Computed values

With r²SCAN ΔSCF, we obtain for a Ga atom (with a share of the trapped electrons; neighbours O at 1.83, 1.90 and 1.90 Å; nearest metal In at 2.59 Å; 2.18 Å from the defect) at an O vacancy (charge 0; the missing O was bonded to 2 In, 1 Ga and 1 Zn; nearest metals In at 1.9 Å, Ga at 2.2 Å, Zn at 2.4 Å, In at 2.8 Å and Ga at 3.5 Å) in amorphous mixed oxide of indium, gallium and zinc in the atomic proportions 2:3:1 (remark: not checked against measurements; a learned potential made the glass) a Ga 2p chemical shift in binding energy, referenced to the average of all Ga sites in the defect-free film of -1.01 eV.

Calculations on a Ga atom (neighbours O at 1.81, 1.81, 1.82 and 2.00 Å; nearest metal Ga at 2.76 Å; 2.07 Å from the defect) at an O vacancy (charge +2; the missing O was bonded to 2 Ga and 1 Zn; nearest metals Ga at 2.1 Å, Zn at 2.1 Å, Ga at 2.5 Å, Zn at 2.8 Å and Ga at 3.1 Å) in Ga-Zn-O in the amorphous phase (Ga:Zn at. ratio 2:1) with LAK ΔSCF on r²SCAN geometries (remark: not checked against measurements; a learned potential made the glass; includes a lasting rearrangement of the glass; without the cell's charged background, about 0.2 eV higher per unit of positive charge) yield a Ga 2p chemical shift in binding energy, referenced to the average of all Ga sites in the defect-free film of 0.43 eV.